Calculated properties

- aluminum incorporated on the molybdenum sublattice at the [1-10]-axis (112) symmetric tilt grain boundary of C11b-phase MoSi2, segregant areal density 1.22 nm^-2: r2SCAN minimum Al-Si internuclear distance 2.61 Å, GB expansion along the plane normal, referenced to the clean GB 0.06 Å